{"compound": "Ni7Ag", "space_group": "Fm-3m", "method": "PBEsol+SOC", "maximum local spin moment [Bohr magnetons]": 0.620, "highest atom-resolved orbital moment m_L in absolute value [Bohr magnetons]": 0.052}
{"compound": "Al3PAs2", "space_group": "Imm2", "system": "at 4 GPa", "method": "GGA-PBEsol", "mean atomic volume [Å3/atom]": 21.0}
{"compound": "AlInZrY", "space_group": "P4mm", "method": "HSE", "remark": "doubtful: the cell is unstable against strain in DFT", "C11 [GPa]": 57.22, "C12 [GPa]": 116.3, "C13 [GPa]": 62.28, "C33 [GPa]": 113.2, "C44 [GPa]": 53.08}
{"compound": "CsLiTeBr5Cl", "space_group": "P1", "method": "GGA-PBEsol", "Hill-averaged shear modulus G_H [GPa]": 4.45, "Young's modulus (Voigt–Reuss–Hill average) [GPa]": 11.79, "maximum phonon frequency at Γ (simulation cell) [cm⁻¹]": 275.4, "enthalpy of mixing ΔH_mix from the P312 end members CsLiTeCl6 and CsLiTeBr6 [meV/atom]": -0.493, "Poisson's ratio (Hill)": 0.326, "longitudinal sound velocity v_l (polycrystalline) [km/s]": 2.210}
{"compound": "stannite-type SnZnAg2S4", "method": "N12-SX", "computed lowest direct band-gap energy E_dir [eV]": 1.419}
{"compound": "Mo2Nb2CN2", "space_group": "Imm2", "method": "PET-MAD-S 1.6 (machine-learned potential)", "E_form [eV atom⁻¹]": -0.62}
{"compound": "EuMg2As2", "space_group": "P-3m1", "method": "PBEsol+D3(BJ)+U", "magnetic moment [μB/atom]": 1.40}
{"compound": "SnSi4Ge2C", "space_group": "Pm", "method": "optPBE-vdW", "D(E) averaged from about 0.2 eV below to about 0.2 eV above E_F [states/eV per atom]": 0.124}
{"compound": "Hf2Y2O7", "space_group": "C2/m", "method": "MACE-MPA-0 (machine-learned potential)", "mean atomic volume [Å3/atom]": 16.6}
{"compound": "Ta2V3Cr", "space_group": "R-3m", "method": "HSE12s", "mean atomic volume [Å3/atom]": 14.4}
{"compound": "spinel Al2CdO4", "method": "MS1", "mean atomic volume [Å3/atom]": 10.6}
{"compound": "SrAs2O6", "space_group": "P-31m", "method": "HSE06@PBE", "computed band gap [eV]": 5.30}
{"compound": "MgCdGe4", "space_group": "P2/m", "method": "r²SCAN", "mean atomic volume [Å3/atom]": 21.7}
{"compound": "InGaAl2Sb4", "space_group": "P-4m2", "method": "r²SCAN", "remark": "doubtful", "phonon thermal conductivity along the c-axis at room temperature [W/(m K)]": 15.84}
{"compound": "PdSb2", "space_group": "Pnnm", "method": "PET-OMAD-S (machine-learned potential)", "E_form [eV atom⁻¹]": -0.35}
{"compound": "Ba2AlBiO6", "space_group": "Fm-3m", "method": "GGA-PBEsol", "lowest optical phonon frequency at Γ (imaginary shown as negative) [cm⁻¹]": 80.15}